Computed values

Calculations on a Ge atom (in GeH2; bonded to 2 H, and to O and Si of the surface) of reacted GeH2 (turned into GeH3O (with OH from the slab, on Si)) on α-cristobalite SiO2(101) with 4.9 single silanols per nm² (coverage 0.61 per nm²) with r2SCAN ΔSCF on r2SCAN+rVV10 geometries (remark: not checked against measurements; a 3p hole stands in for the 3d one; other products may be lower) yield a XPS chemical shift of Ge 3d5/2 vs. Ge bonded to 2 H in GeH2(g) of -1.16 eV, an initial-state component of the Ge 3d5/2 binding energy shift with respect to Ge coordinated by 2 H atoms in gaseous GeH2 of 0.41 eV and a final-state term of ΔBE(Ge 3d5/2) vs. gas-phase GeH2 (reference Ge bonded to 2 H) of -1.57 eV. Calculations on a Ge atom (in GeH3; bonded to 3 H, and to 3 Mo of the surface) of reacted GeH4 (split into GeH3 (on Mo) and H (on Mo)) on 0.5 ML O(3-fold hollow)/Mo(110)-(2×1) (coverage 0.89 per nm²) with PBEsol ΔSCF on r2SCAN+rVV10 geometries (remark: not checked against measurements; a 3p hole stands in for the 3d one; other products may be lower) yield a germanium 3d5/2 core-electron binding energy shift (ΔCEBE) from Ge bonded to 4 H in gaseous GeH4, after addition of the work function of the surface without adsorbate of -2.46 eV. With r2SCAN ΔSCF on r2SCAN+rVV10 geometries, we obtain for a Ge atom (in Cl2Ge; bonded to 2 Cl, and to O and Ru of the surface) of reacted GeCl4 (split into Cl2Ge (on O and Ru) and 2 × Cl (on Ru)) on Ru(0001)-p(2×2)-O (θ = 1/4, hcp sites) (coverage 0.99 per nm²) (remark: not checked against measurements; a 3p hole stands in for the 3d one; other products may be lower) a germanium 3d5/2 core-electron binding energy shift (ΔCEBE) from Ge bonded to 4 Cl in gaseous GeCl4, after addition of the work function of the surface without adsorbate of -4.14 eV, an initial-state Ge 3d5/2 CLS vs Ge bonded to 4 Cl in GeCl4(g), after adding Φ of the adsorbate-free surface of -1.46 eV and a core-hole screening part of ΔE_B(Ge 3d5/2) relative to Ge coordinated by 4 Cl in GeCl4(g), with the adsorbate-free work function Φ added of -2.68 eV. Calculations on a Ge atom (bonded to 3 Cu of the surface) of reacted GeI4 (split into GeI (on Cu) and 3 × I (on Cu)) on pristine Cu(111) (coverage 1.14 per nm²) with r2SCAN ΔSCF on r2SCAN+rVV10 geometries (remark: not checked against measurements; a 3p hole stands in for the 3d one; other products may be lower) yield a germanium 3d5/2 core-electron binding energy shift (ΔCEBE) from Ge bonded to 4 I in gaseous GeI4, after addition of the work function of the surface without adsorbate of -4.46 eV, an initial-state Ge 3d5/2 CLS vs Ge bonded to 4 I in GeI4(g), after adding Φ of the adsorbate-free surface of -1.76 eV and a core-hole screening part of ΔE_B(Ge 3d5/2) relative to Ge coordinated by 4 I in GeI4(g), with the adsorbate-free work function Φ added of -2.70 eV. With PBEsol ΔSCF on r2SCAN+rVV10 geometries, we obtain for a Ge atom (in GeH3; bonded to 3 H, and to Ir of the surface) of the adsorbed product of the step GeH4 → GeH3* + H* on bare Ir(111) (coverage 0.98 per nm²) (remark: not checked against measurements; a 3p hole stands in for the 3d one; the product may have lower forms) a germanium 3d5/2 core-electron binding energy shift (ΔCEBE) from Ge bonded to 4 H in gaseous GeH4, after addition of the work function of the surface without adsorbate of -2.54 eV. With PBEsol ΔSCF on r2SCAN+rVV10 geometries, we obtain for a Ge atom (bonded to 3 H, and to 2 Ni of the surface) of intact adsorbed GeH4 on pristine (010) facet of Pnma NiSi (smallest lattice constant b) (coverage 0.89 per nm²) (remark: not checked against measurements; the thin slab distorts; the surface is metastable, as it has a lower form; partly dissociated, with a bond stretched by over 18%; a 3p hole stands in for the 3d one; at best metastable, as a reacted form is lower) a germanium 3d5/2 core-electron binding energy shift (ΔCEBE) from Ge bonded to 4 H in gaseous GeH4, after addition of the work function of the surface without adsorbate of -2.22 eV. With r2SCAN ΔSCF on r2SCAN+rVV10 geometries, we obtain for a Ge atom (in GeH; bonded to H, and to 4 W of the surface) of reacted GeH4 (split into GeH (on W) and 3 × H (on W)) on pristine W(110) (coverage 0.88 per nm²) (remark: not checked against measurements; a 3p hole stands in for the 3d one; other products may be lower) a germanium 3d5/2 core-electron binding energy shift (ΔCEBE) from Ge bonded to 4 H in gaseous GeH4, after addition of the work function of the surface without adsorbate of -3.46 eV, an initial-state Ge 3d5/2 CLS vs Ge bonded to 4 H in GeH4(g), after adding Φ of the adsorbate-free surface of 0.38 eV and a core-hole screening part of ΔE_B(Ge 3d5/2) relative to Ge coordinated by 4 H in GeH4(g), with the adsorbate-free work function Φ added of -3.84 eV.